DFT results

P_In near the Al2O3/In-terminated InP(001) interface, 0.9 Å into the InP from interface 1, the upper cation-terminated (001) face of InP against Al2O3, at a site bonded to 2 O + 2 P; TASK (remark: one site in one model; one charge is only metastable; includes a wider rearrangement of the stack; not converged with the cell's size; the same calculation in HSE06 missed its lab check); thermodynamic charge transition level ε(0/-1) referenced to the InP valence band maximum 1.79 eV; thermodynamic charge transition level ε(-1/-2) referenced to the InP valence band maximum 2.07 eV